ScFe2P (space group Fm-3m)
functional: r2SCAN+rVV10
net magnetization: 0.00 μ_B/atom

GeB2O5 (space group Pna21)
functional: r2SCAN meta-GGA
net magnetization: 0.00 μ_B/atom